[r²SCAN+rVV10] NiMnTe2 (P21/c): per-atom electron population of the occupied Ni(3d) states = 8.9, centre of gravity of the occupied Ni 3d states with respect to the Fermi energy = -2.00 eV, per-atom electron population of the occupied Mn(3d) states = 5.6, centre of gravity of the occupied Mn 3d states with respect to the Fermi energy = -3.25 eV, per-atom electron population of the occupied Te(5s) states = 1.9, centre of gravity of the occupied Te 5s states with respect to the Fermi energy = -11.69 eV
[r²SCAN+rVV10] potassium hydrogen oxalate (P21/c): per-atom electron population of the occupied O(2p) states = 4.7, VBM-referenced center of mass of the occupied O 2p partial DOS = -3.39 eV
[DFT (r2SCAN)] Ca7InN4 (Pbam): per-atom electron population of the occupied In(5s) states = 1.6, centre of gravity of the occupied In 5s states with respect to the Fermi energy = -5.10 eV, per-atom electron population of the occupied In(5p) states = 2.7, centre of gravity of the occupied In 5p states with respect to the Fermi energy = -1.13 eV, per-atom electron population of the occupied N(2p) states = 4.9, centre of gravity of the occupied N 2p states with respect to the Fermi energy = -1.34 eV
[DFT (r2SCAN)] InAu3Sb (Cmcm): per-atom electron population of the occupied Sb(5s) states = 1.8, centre of gravity of the occupied Sb 5s states with respect to the Fermi energy = -9.61 eV, per-atom electron population of the occupied Sb(5p) states = 3.4, centre of gravity of the occupied Sb 5p states with respect to the Fermi energy = -3.48 eV